Calculated properties

1. non-crystalline SiO2 with 4.1 surface OH groups per square nanometer, reaction O-H* + Ru(EtCp)2 → O-Ru(EtCp)* + EtCpH (Ru(EtCp)2 = bis(ethylcyclopentadienyl)ruthenium) at a full inhibitor layer of acetic acid (bound by AcOH + OH* → C2H3O2* + H2O; 3.4 per nm²), surface cell area 1.45 nm²: r2SCAN+rVV10 (remark: not checked against measurements; one patch of a glass that a learned potential made; the slab has a lower form) transition-state energy relative to the separated reactants 2.03 eV, activation energy Ea referenced to the adsorbed state 2.84 eV, ΔEr for forming the adsorbed products from the non-interacting reactants 1.43 eV, reaction energy between isolated reactants and isolated products 1.93 eV
2. amorphous Si3N4 with 4.3 NH2 and 4.3 NH per nm², reaction N-H* + MoO2Cl2 → N-MoO2Cl* + HCl at a full inhibitor layer of butylamine (bound by BuNH2 → C4H11N*; 1.7 per nm²), less one molecule per cell,, 1.16 nm² cell: optB88-vdW//r2SCAN+rVV10 (remark: not checked against measurements; from a constrained structure, not a true saddle; its edge-sharing tetrahedra may be unusually reactive; one patch of a glass that a learned potential made; the products lie above the transition state; the slab has a lower form) transition-state energy relative to the separated reactants -1.11 eV
3. hydroxylated m-ZrO2(-111) with 4.5 bridging OH/nm², reaction [C4H9S]* + Ru(EtCp)2 → EtCp* + [C4H9S]Ru(EtCp)* (Ru(EtCp)2 = bis(ethylcyclopentadienyl)ruthenium) at a full inhibitor layer of butanethiol (bound by BuSH + OH* → C4H9S* + H2O; 3.0 per nm²), less one molecule per cell,, surface cell area 1.33 nm²: ωB97M-V//r2SCAN+rVV10 (remark: not checked against measurements; from a constrained structure, not a true saddle) transition-state energy relative to the separated reactants 1.14 eV, activation energy Ea referenced to the adsorbed state 2.39 eV
4. W(110) (clean surface), reaction HfCp(NMe2)3 → C11H22HfN3* + H* (by C-H scission; HfCp(NMe2)3 = (cyclopentadienyl)tris(dimethylamido)hafnium) at a full inhibitor layer of (dimethylamino)trimethylsilane (bound by SiMe3(NMe2) → SiC5H14N* + ½ H2; 2.0 per nm²), surface cell area 1.48 nm²: optB88-vdW//r2SCAN+rVV10 (remark: not checked against measurements; the inhibitors move aside, over an unknown barrier) transition-state energy relative to the separated reactants 0.47 eV, activation energy Ea referenced to the adsorbed state 1.38 eV, ΔETS = ETS(with inhibitor) − ETS(without inhibitor), best site on each surface 2.99 eV, ΔEr for forming the adsorbed products from the non-interacting reactants -0.42 eV
5. hydrogenated amorphous silicon nitride (SiN:H) with 20% H (modelled as Si44N62H26), reaction Si-N + HF → Si-F + H-N of one molecule with one Si-N bond, at one 1.78 Å bond picked for a low transition state, with the attacked Si bonded to 4 N, and the leaving N to 1 H and 2 Si at angles of 112° and 133° to the bond: PBE0-D3(BJ) on r2SCAN+rVV10 geometries (remark: barely checked against measurements; the glass is a bond-switching model; probably about 0.2 eV too low, to judge by coupled cluster on molecules; the highest of 2 saddles; the attacked bond doesn't fully break; a higher saddle may lie on the way) transition-state energy relative to the gas-phase molecule and pristine glass -0.26 eV, activation energy relative to the molecule's lowest-energy state next to the bond 0.28 eV
6. amorphous In2O3, reaction In-O + H2O → In-OH + H-O of one molecule with one In-O bond, at one 2.23 Å bond picked as typical, with the attacked In bonded to 6 O, and the leaving O to 4 In at angles of 101°, 103° and 114° to the bond: PBE0-D3(BJ) on r2SCAN+rVV10 geometries (remark: barely checked against measurements; a learned potential made the glass; other bonds change too; probably about 0.2 eV too low, to judge by coupled cluster on molecules; the search is unsure in glasses with a metal; includes a lasting rearrangement of the glass) transition-state energy relative to the gas-phase molecule and pristine glass 0.99 eV
7. porous organosilicate glass (SiCOH) with a CH3:Si ratio of 2:3 (Si27C18O45H54 model), reaction Si-O + H2 → Si-H + H-O of one molecule with one Si-O bond, one bond chosen as representative, 1.63 Å long, coordination 3 O + 1 C at the attacked Si and 2 Si at the leaving O, angle at that O 133°: PBE0-D3(BJ) on r2SCAN+rVV10 geometries (remark: barely checked against measurements; the glass is a bond-switching model; probably about 0.2 eV too low, to judge by coupled cluster on molecules) transition-state energy relative to the gas-phase molecule and pristine glass 2.68 eV, activation energy relative to the molecule's lowest-energy state next to the bond 2.78 eV
8. amorphous HfO2 with 6.7 OH per nm², reaction [C4H9S]* + Hf(MeCp)2Me2 → Me* + [C4H9S]Hf(MeCp)2Me (Hf(MeCp)2Me2 = dimethylbis(methylcyclopentadienyl)hafnium) at a full inhibitor layer of butanethiol (bound by BuSH + OH* → C4H9S* + H2O; 3.3 per nm²), 1.19 nm² cell: HSE06-D3(BJ)//r2SCAN+rVV10 (remark: not checked against measurements; an unconfirmed saddle; one patch of a glass that a learned potential made) transition-state energy relative to the separated reactants 0.56 eV, activation energy Ea referenced to the adsorbed state 1.41 eV
9. Ru(0001) (clean surface), reaction Ru(EtCp)2 → C14H17Ru* + H* (by C-H scission; Ru(EtCp)2 = bis(ethylcyclopentadienyl)ruthenium) at a full inhibitor layer of 1,3-dimethylimidazol-2-ylidene (bound by IMe → C5H7N2* + ½ H2; 3.8 per nm²), less one molecule per cell,, surface cell area 1.57 nm²: r2SCAN+rVV10 (remark: not checked against measurements) transition-state energy relative to the separated reactants 0.04 eV, activation energy Ea referenced to the adsorbed state 1.06 eV, ΔETS = ETS(with inhibitor) − ETS(without inhibitor), best site on each surface 2.34 eV, ΔEr for forming the adsorbed products from the non-interacting reactants -0.63 eV
10. wurtzite-structure (B4) CoO(0001) with 5.7 bridging OH per nm², standing in for the native oxide of cobalt, reaction Ru(EtCp)2 → C14H17Ru* + H* (by C-H scission, and then H2O leaves to the gas; Ru(EtCp)2 = bis(ethylcyclopentadienyl)ruthenium) at a full inhibitor layer of aniline (bound by aniline + OH* → C6H6N* + H2O; 3.6 per nm²), less one molecule per cell,, surface cell area 1.40 nm²: r2SCAN+rVV10 (remark: not checked against measurements; an unconfirmed saddle; the reference layer relaxed to a lower form) transition-state energy relative to the separated reactants 0.86 eV, activation energy Ea referenced to the adsorbed state 1.95 eV, ΔETS = ETS(with inhibitor) − ETS(without inhibitor), best site on each surface 0.76 eV
11. amorphous SiOCN with 11% H (modelled as Si40O40N18C10H14), reaction Si-C + NH3 → Si-NH2 + H-C of one molecule with one Si-C bond, at one 1.84 Å bond picked as typical, with the attacked Si bonded to 1 O and 3 C, and the leaving C to 2 H and 2 Si at angles of 105°, 109° and 114° to the bond: r2SCAN on r2SCAN+rVV10 geometries (remark: barely checked against measurements; the glass is a bond-switching model; probably about 0.2 eV too low, to judge by coupled cluster on molecules) transition-state energy relative to the gas-phase molecule and pristine glass 2.81 eV
12. OH-terminated a-MoO3 (4.1 OH/nm²) as a model for molybdenum native oxide, reaction Hf(NMe2)4 → Hf(NMe2)3* + NMe2* (Hf(NMe2)4 = tetrakis(dimethylamido)hafnium) at a full inhibitor layer of ethanol (bound by EtOH + OH* → C2H5O* + H2O; 3.4 per nm²), less one molecule per cell,, surface cell area 1.46 nm²: optB88-vdW//r2SCAN+rVV10 (remark: not checked against measurements; from a constrained structure, not a true saddle; one patch of a glass that a learned potential made) transition-state energy relative to the separated reactants -1.89 eV, ΔETS = ETS(with inhibitor) − ETS(without inhibitor), best site on each surface -0.52 eV